compound & system & theory & remark & result \\
\hline
Sb-for-Si substitution at the CSL interface of tetragonal WSi$_{2}$(110) and WC-type TaN(0001) (Ta-terminated) & substituting on the most open Si site, one solute atom per 0.71 nm², matched at 4:9 surface cells, rotated by 0.2°, TaN strained by 3.1% and 2.3% & r2SCAN meta-GGA & not checked against measurements; an idealized interface, with no sites tried inside the TaN & segregation energy from a substitutional site in bulk WSi2 (negative if bound) -0.60 eV \\
Si substituting for W at the (114)[1-10] symmetric tilt grain boundary in C11b WSi2 & substituting on the most open W site, one antisite atom per 0.82 nm² & r2SCAN meta-GGA & not checked against measurements & segregation energy from a substitutional site in bulk WSi2 (negative if bound) -2.15 eV \\
P substituting for Si at the coincidence interface of tetragonal WSi$_{2}$(110) with Ti-terminated TiN(111) & one solute atom per 0.71 nm², matched at 4:9 surface cells, rotated by 0.2°, TiN strained by 1.2% and 0.4% & DFT (PBEsol) & not checked against measurements; an idealized interface, with no sites tried inside the TiN & segregation energy from a substitutional site in bulk WSi2 (negative if bound) (most stable site) -0.76 eV \\